(2×1) Si(100) with H on every dimer atom, one each, etch step (*O)2(*SiH)SiH + H2O2(g) → (*O)2SiH(OH) + *SiH(OH) (H2O2 breaking the Si-Si dimer bond; O inserted in two of its back bonds), simulation cell with a 1.18 nm² cross-section parallel to the surface | RPBE//r2SCAN+rVV10 (remark: not checked against measurements) | binding energy of the reactant on the surface before reaction (negative if bound): 0.14 eV | energy of the product relative to the separated reactants: -5.07 eV
α-cristobalite SiO2(101) with 4.9 single silanols per nm², reaction O-SiMe2(NMe2)* + H → O-SiMe2(NMeCH2)* + H2 (hydrogen abstraction by a radical; following O-H* + SiMe2(NMe2)2 → O-SiMe2(NMe2)* + HNMe2; the grafted Si is bonded to one O of the surface), 1.63 nm² cell | ωB97M-V//r2SCAN+rVV10 with a CCSD(T) cluster correction (remark: not checked against measurements) | pre-reaction adsorption energy, negative when bound: 0.09 eV | energy change on going from the separated reactants to the separated products: -0.34 eV | pre-desorption reaction energy, from separated reactants to adsorbed products: -0.37 eV | energy required to desorb the gaseous product: 0.03 eV